Simulation summary

Calculations on In₂Ga₂AlSb₅ [R3m] with DFT (r2SCAN) yield a lowest q = 0 optical phonon frequency ν_opt (minus sign if imaginary) of 28.64 cm^-1.

Calculations on MoVTe4 [P-6m2] with DFT (LDA) yield a magnetic moment per atom of 0.13 μB/atom.

Calculations on HfZrO4 [Pc] (+1.6% uniaxial strain along [010]) with SCAN (remark: doubtful) yield a CBM effective mass of 2.01 m₀.

With DFT (r2SCAN), we obtain for Ga2CO [P3m1] an average volume per atom of 12.3 A^3/atom.